First-principles data

1. tetragonal Cr2As (space group P4/nmm, no. 129), substitutional vanadium on the Cr site (9-fold site), 1 in 16: PBEsol+DMFT maximum long-time d-shell magnetic moment in the paramagnetic phase 4.012 Bohr magnetons, maximum instantaneous local moment of a d shell 4.156 Bohr magnetons
2. orthorhombic SrCu2O3 (space group Cmmm, no. 65), substitutional Rb on the Sr site (Rb_{Sr}), 1 in 6: PBEsol+DMFT maximum long-time d-shell magnetic moment in the paramagnetic phase 0.631 Bohr magnetons, maximum instantaneous local moment of a d shell 0.905 Bohr magnetons
3. (10-10) hexagonal VFeSb surface (space group P6_3/mmc, no. 194), 11.3 Å film: PBEsol+DMFT maximum long-time d-shell magnetic moment in the paramagnetic phase 2.517 Bohr magnetons, maximum instantaneous local moment of a d shell 2.710 Bohr magnetons
4. RuCoAl (space group F-43m), neutral Co vacancy, 24-atom cell: PBEsol+DMFT maximum long-time d-shell magnetic moment in the paramagnetic phase 1.129 Bohr magnetons, maximum instantaneous local moment of a d shell 1.763 Bohr magnetons
5. monoclinic CsRhS2 (space group C2/m, no. 12): PBEsol+DMFT maximum long-time d-shell magnetic moment in the paramagnetic phase 0.031 Bohr magnetons, maximum instantaneous local moment of a d shell 1.169 Bohr magnetons
6. hexagonal Zr3O (space group P6_322, no. 182), substitutional Ni on the Zr site (Ni_{Zr}), 1 in 18: PBEsol+DMFT maximum long-time d-shell magnetic moment in the paramagnetic phase 0.116 Bohr magnetons, maximum instantaneous local moment of a d shell 1.050 Bohr magnetons
7. CoVS3 (space group P21/m), (100) surface, 5.8 Å film: PBEsol+DMFT maximum long-time d-shell magnetic moment in the paramagnetic phase 0.571 Bohr magnetons, maximum instantaneous local moment of a d shell 1.883 Bohr magnetons, m*/m_band 1.500
8. (100) tetragonal NiAlNO surface (space group P4/nmm, no. 129), 7.1 Å film: PBEsol+DMFT maximum long-time d-shell magnetic moment in the paramagnetic phase 0.261 Bohr magnetons, maximum instantaneous local moment of a d shell 1.234 Bohr magnetons, m*/m_band 1.427
9. Ca2Ru2O7 (space group I41/amd), Se substituting for Ru, 1 in 8: PBEsol+DMFT maximum long-time d-shell magnetic moment in the paramagnetic phase 1.219 Bohr magnetons, maximum instantaneous local moment of a d shell 2.029 Bohr magnetons
10. hexagonal CrAl3 (space group P6_3/mmc, no. 194): PBEsol+DMFT maximum long-time d-shell magnetic moment in the paramagnetic phase 2.005 Bohr magnetons, maximum instantaneous local moment of a d shell 2.710 Bohr magnetons
11. monoclinic MgNi2O4 (space group C2/m, no. 12), neutral interstitial F (F_{i}), 28-atom cell: PBEsol+DMFT maximum long-time d-shell magnetic moment in the paramagnetic phase 1.649 Bohr magnetons, maximum instantaneous local moment of a d shell 1.755 Bohr magnetons
12. trigonal Mo7CrN8 (space group P3m1, no. 156): PBEsol+DMFT maximum long-time d-shell magnetic moment in the paramagnetic phase 0.428 Bohr magnetons, maximum instantaneous local moment of a d shell 1.909 Bohr magnetons
13. MgAl2O4 spinel, substitutional Co on the Mg site (Co_{Mg}), 1 in 8: PBEsol+DMFT maximum long-time d-shell magnetic moment in the paramagnetic phase 2.864 Bohr magnetons, maximum instantaneous local moment of a d shell 2.886 Bohr magnetons
14. cubic MgMnCr4Se8 (space group F-43m, no. 216), neutral interstitial Mg (Mg_{i}), 28-atom cell: PBEsol+DMFT maximum long-time d-shell magnetic moment in the paramagnetic phase 4.705 Bohr magnetons, maximum instantaneous local moment of a d shell 4.739 Bohr magnetons
15. tetragonal YCoAl5 (space group P4/mmm, no. 123): PBEsol+DMFT maximum long-time d-shell magnetic moment in the paramagnetic phase 0.065 Bohr magnetons, maximum instantaneous local moment of a d shell 1.317 Bohr magnetons
16. cubic Fe3Ge (space group Fm-3m, no. 225): PBEsol+DMFT maximum long-time d-shell magnetic moment in the paramagnetic phase 2.353 Bohr magnetons, maximum instantaneous local moment of a d shell 2.609 Bohr magnetons
17. cubic Co11PbSi4 (space group Pm-3m, no. 221): PBEsol+DMFT maximum long-time d-shell magnetic moment in the paramagnetic phase 1.602 Bohr magnetons, maximum instantaneous local moment of a d shell 1.840 Bohr magnetons
18. Ti2GaC MAX phase (space group P6_3/mmc, no. 194): PBEsol+DMFT maximum long-time d-shell magnetic moment in the paramagnetic phase 0.092 Bohr magnetons, maximum instantaneous local moment of a d shell 1.554 Bohr magnetons
19. tetragonal Mn3Ge (space group I4/mmm, no. 139): PBEsol+DMFT maximum long-time d-shell magnetic moment in the paramagnetic phase 2.086 Bohr magnetons, maximum instantaneous local moment of a d shell 2.682 Bohr magnetons
20. tetragonal TaV2Ga (space group P4/mmm, no. 123): PBEsol+DMFT maximum long-time d-shell magnetic moment in the paramagnetic phase 0.267 Bohr magnetons, maximum instantaneous local moment of a d shell 1.919 Bohr magnetons
21. Z phase (NbCrN), (101)-oriented surface, 8.3 Å film: PBEsol+DMFT maximum long-time d-shell magnetic moment in the paramagnetic phase 1.322 Bohr magnetons, maximum instantaneous local moment of a d shell 2.494 Bohr magnetons, m*/m_band 1.652
22. (10-11) hexagonal Co5Ge3 surface (space group P6_3/mcm, no. 193), 3.7 Å film: PBEsol+DMFT maximum long-time d-shell magnetic moment in the paramagnetic phase 1.279 Bohr magnetons, maximum instantaneous local moment of a d shell 1.747 Bohr magnetons, m*/m_band 2.606
23. (001) tetragonal Ti2Rh surface (space group I4/mmm, no. 139), 4.8 Å film: PBEsol+DMFT maximum long-time d-shell magnetic moment in the paramagnetic phase 0.308 Bohr magnetons, maximum instantaneous local moment of a d shell 1.682 Bohr magnetons, m*/m_band 1.311
24. Ti4V3C3N4 (space group R3m), Sn substituting for Ti (site 1 of 4), 25% Sn: PBEsol+DMFT maximum long-time d-shell magnetic moment in the paramagnetic phase 0.643 Bohr magnetons, maximum instantaneous local moment of a d shell 1.861 Bohr magnetons
25. cubic V6IrAu (space group Pm-3, no. 200): PBEsol+DMFT maximum long-time d-shell magnetic moment in the paramagnetic phase 0.261 Bohr magnetons, maximum instantaneous local moment of a d shell 1.904 Bohr magnetons, m*/m_band 1.308
26. δ′-Ti2N: PBEsol+DMFT maximum long-time d-shell magnetic moment in the paramagnetic phase 0.056 Bohr magnetons, maximum instantaneous local moment of a d shell 1.558 Bohr magnetons
27. rhombohedral K4MnBr6 (space group R-3c, no. 167): PBEsol+DMFT maximum long-time d-shell magnetic moment in the paramagnetic phase 4.876 Bohr magnetons, maximum instantaneous local moment of a d shell 4.888 Bohr magnetons
28. Y3Mn3S8 (space group R-3m), Fe substituting for Mn (4-fold site), 1 in 6: PBEsol+DMFT (remark: not the ground state) maximum long-time d-shell magnetic moment in the paramagnetic phase 4.463 Bohr magnetons, maximum instantaneous local moment of a d shell 4.515 Bohr magnetons
29. Ti2FeCoSb2 (space group P-4m2), W substituting for Ti, 1 in 8: PBEsol+DMFT maximum long-time d-shell magnetic moment in the paramagnetic phase 0.464 Bohr magnetons, maximum instantaneous local moment of a d shell 1.722 Bohr magnetons
30. orthorhombic K2PdS2 (space group Immm, no. 71): PBEsol+DMFT maximum long-time d-shell magnetic moment in the paramagnetic phase 0.000 Bohr magnetons, maximum instantaneous local moment of a d shell 0.788 Bohr magnetons
31. α-Ga4GeO8 (space group C2/m), Mo substituting for Ga (4-fold site), 12.5% Mo: PBEsol+DMFT (remark: doubtful: the cells may differ in a second way, such as a distortion that only some of them made, so their differences needn't come from the stated change) maximum long-time d-shell magnetic moment in the paramagnetic phase 2.750 Bohr magnetons, maximum instantaneous local moment of a d shell 2.918 Bohr magnetons
32. ilmenite-type NaMnCl3: PBEsol+DMFT maximum long-time d-shell magnetic moment in the paramagnetic phase 4.865 Bohr magnetons, maximum instantaneous local moment of a d shell 4.878 Bohr magnetons